Crystal & Symmetry & Functional & Average volume per atom [Å3/atom] \\
\hline
CsAg$_3$Br$_4$ & Pm$\bar{3}$m & DFT (PBEsol) & 29 \\